First-principles data

With r²SCAN, we obtain for a lead substitutional on tungsten (4-fold site) in La2W3O12 (lanthanum(III) tungstate) in #15 (1 in every 6 substituted) a total magnetic moment per cell of 2 μB and a largest local magnetic moment (spin contribution) of 0.531 μB.

Calculations on a neutral Ni-on-Ta antisite in TaNi5 in F-43m (24-atom cell) with TM (remark: doubtful) yield a total magnetic moment per cell of 3.131 μB and a largest local magnetic moment (spin contribution) of 0.576 μB.